[DFT-r2SCAN] sillimanite (Al2SiO5), (100) biaxial strain, ε = +1.6%: average electron effective mass = 0.42 m0
[DFT-PBE] CdGe2HfO5 (P3m1) (remark: doubtful: it includes the strain energy of another functional's geometry): enthalpy of formation = -1.56 eV per atom